We ran HSE06 on Mo2IrO6 in #164 (remark: not the ground state) and found that its net magnetization is 0.4 Bohr magnetons per atom.

When Na2TlInBr4 in P2/m (P2/m order with 62% unlike pairs) is calculated with r²SCAN (remark: doubtful: it includes the strain energy of another functional's geometry), the relative energy vs. the P2/m ordering with 46% heteroatomic pairs is 42.05 meV atom⁻¹.